First-principles data

| Compound | Space group | Case | Functional | Remark | Result |
|---|---|---|---|---|---|
| hexagonal NbWAlC | P-6m2 | v_Al⁰ (next to 6 Al and 6 Nb), relative to the pure elements, supercell of 32 atoms | PET-MAD-S 1.6 (machine-learned potential) | - | ΔEf 3.18 eV |
| L12 CoPd3(111) | - | slab thickness = 4.5 Å | AM05 | doubtful: it includes the strain energy of another functional's geometry | surface energy per unit area 1.78 J m⁻² |
| trigonal MnFeTe2 | P-3m1 | - | GGA-PBEsol | - | mean atomic volume 18.9 Å³/atom |
| FeCoB2 | - | (010) thin film, approximately 8 Å thick, indexed in the unit cell of the ordered structure | GGA-PBEsol | - | theoretical Eg 0.00 eV |
| tetragonal ZnAlInSe4 | I-4 | - | GGA-PBE | - | enthalpy of formation -0.72 eV per atom |
| In2PAs | I-42d | (110) surface, 6.3 Å film | HSE06@PBE | - | electron affinity χ 4.37 eV |
| trigonal Sn3Ge5 | P3m1 | v_Sn⁰ (next to 3 Ge and 1 Sn), 32-atom cell, Sn-rich growth conditions | GGA-PBEsol | doubtful: it includes the strain energy of another functional's geometry | ΔEf 0.94 eV |
| orthorhombic ThWB4 | Cmmm | Fe_W, substitution level 1/4 | r²SCAN | - | unit-cell parameter a 7.487 Å; lattice parameter b 9.627 Å; c-axis lattice parameter 3.755 Å; mean distance between the dopant and its 11 nearest neighbours 2.442 Å; per-atom volume change ΔV/V0 -0.790 % |
| tetragonal LuOs2Si2 | I4/mmm | - | GGA-PBEsol | - | DOS near EF (about ±0.2 eV) 0.579 states/eV per atom |
| monoclinic Ga3Al3P2N4 | Cm | C_P (next to 3 Al and 1 Ga), substitution level 1/6 | GGA-PBEsol | - | unit-cell parameter a 5.772 Å; lattice parameter b 10.10 Å; c-axis lattice parameter 5.379 Å; mean distance between the dopant and its 4 nearest neighbours 2.019 Å; per-atom volume change ΔV/V0 -2.605 % |
| orthorhombic Sr2Si | Pnma | (010) surface, 10.3 Å film | PBE+D3(BJ) | - | surface energy per unit area 0.89 J m⁻² |
| tetragonal Ba2HfZrO6 | P4/mmm | v_Zr⁰, relative to the pure elements, supercell of 40 atoms | MACE-MPA-0 (machine-learned potential) | - | ΔEf 15.53 eV |